First-principles data

Cd2Zn3Se5 (I-4m2) | DFT-LDA | theoretical smallest valence-to-conduction band gap at the same k-point 0.734 eV
PtPd5As (P4/mmm), +1.5% biaxial strain in the (001) plane | r2SCAN+rVV10 | electronic DOS in a window of about ±0.2 eV centered on the Fermi energy 0.641 states/eV per atom
W7Hf2 (P-3m1, trigonal), -3% biaxial strain parallel to (0001) | r2SCAN meta-GGA | electronic DOS in a window of about ±0.2 eV centered on the Fermi energy 0.589 states/eV per atom | ΔE vs. the undeformed cell 31.36 meV/atom | avg. in-plane stress (+ = tension) -10.22 GPa
Al2B4As3PSb2 (Cm), -1.5% uniaxial strain along [010] | HSE06 hybrid DFT | cell length a 19.41 Å | b-axis length 3.613 Å | unit-cell parameter c 6.371 Å | crystallographic density D_x 4.699 g/cm3 | mean nearest-neighbour distance 2.160 Å | smallest first-neighbour distance of antimony 2.231 Å
CuPt8 (I4/mmm, tetragonal) | HSE06 hybrid DFT | formation energy -0.09 eV atom⁻¹
BaVO3 (Pm-3m), -3% uniaxial strain along [111] | MACE-MPA-0 (machine-learned potential) | ΔE vs. the undeformed cell 9.685 meV/atom | uniaxial stress (+ tensile, − compressive) -8.128 GPa
Hg5Se4Te (R3m, rhombohedral), biaxially strained by +3% in the (0001) plane, cell otherwise fixed | r2SCAN meta-GGA | ΔE vs. the undeformed cell 17.21 meV/atom | avg. in-plane stress (+ = tension) 2.814 GPa
cubic NbBaO3, P = 3 GPa | vdW-DF3-opt2 | electronic DOS in a window of about ±0.2 eV centered on the Fermi energy 0.249 states/eV per atom
CrB2 (R-3m) | rMS-RPBEl | formation energy -0.32 eV atom⁻¹; vs experimental value: CrB2 (C32, hexagonal, P6/mmm): formation enthalpy -31 kcal/mol, or -0.448 eV/atom
HfSeCl2 (R3m, rhombohedral) | r2SCAN meta-GGA | effective mass of electrons 0.61 mₑ
BiGa (P2/m, monoclinic) | DFT (PBEsol) | formation energy 0.07 eV atom⁻¹
Gd4Rb3CsO8 (R-3m, rhombohedral) | HSE06 hybrid DFT | formation energy -2.65 eV atom⁻¹
Cu4Ru2NbTa (Pmm2, orthorhombic) | r2SCAN meta-GGA | crystallographic density D_x 11.10 g/cm3 | mean nearest-neighbour distance 2.596 Å | cell length a 3.641 Å | b-axis length 3.904 Å | unit-cell parameter c 7.682 Å | Cu-site bond length averaged over the 12 nearest neighbours 2.677 Å
GaNiAgSc (F-43m, cubic) | DFT (PBEsol) | volume per atom 15.2 Å³/atom
alpha-Ga2O3, -2.4% biaxial strain parallel to (10-10) | DFT (PBEsol) | theoretical smallest valence-to-conduction band gap at the same k-point 3.099 eV; vs experimental value: unstrained Ga2O3 (α (corundum), R-3c): smallest direct gap 5.3 eV
VMg4O5 (I4/m, tetragonal), spiral magnetic structure, 120° turn angle | HSE06 hybrid DFT | highest spin magnetic moment among all atomic sites 2.624 μB | E − E(FM start) -31.39 meV per V atom
In3CuAg8 (P3m1, trigonal) | HISS | theoretical band gap 0.00 eV
BaCaRh4In2 (P2/m), +3.6% biaxial strain in the (001) plane | PET-OMat-S (machine-learned potential) | volume per atom 26.0 Å³/atom
PbAlZn4Y4 (P4/m, tetragonal), biaxially strained by -2.4% in the (100) plane, cell otherwise fixed | HSE06 hybrid DFT | theoretical band gap 0.00 eV
Ag2MgZrSeS3 (Pm) | PET-MAD-S 1.6 (machine-learned potential) (remark: without LO-TO splitting) | highest-frequency Γ mode without LO–TO splitting 358 cm^-1
C8H20Cu2I2N4S4 (P-1, triclinic) | DFT-LDA (remark: doubtful) | directional harmonic mean hole mass ⟨1/m_h*⟩⁻¹ 5.643 mₑ
Ag2NiCo (P-6m2, hexagonal) | HSE06 hybrid DFT | electronic DOS in a window of about ±0.2 eV centered on the Fermi energy 0.304 states/eV per atom | spin polarisation in the vicinity of the Fermi level -18.80 % | highest spin magnetic moment among all atomic sites 1.992 μB
Cu4AgDy (F-43m, cubic), -1% biaxial strain parallel to (111) | r2SCAN meta-GGA | magnetic moment 0.82 μB/atom; vs experimental value: unstrained Cu4AgDy (AuBe5 type, F-43m): saturation moment per atom 1.47 μB (polycrystal, 4.2 K, extrapolated to infinite field, Faraday magnetization)
O1-NiO2 (P-3m1) | DFT-LDA (remark: doubtful: it relaxed to a cell whose proportions differ from the given one's by over 8%) | effective mass of electrons 0.73 mₑ